First-principles data

[DFT-r2SCAN] CsRbCaH4 (I4mm), +3% shear strain between [100] and [001]: lowest zone-center optical phonon frequency (negative if imaginary) = 53.67 cm⁻¹, orientationally averaged electronic relative permittivity ε_r,∞ = 2.908, mean long-wavelength refractive index = 1.705
[rVV10] CN6O (#62), at 4 GPa: computed bandgap energy = 3.2 eV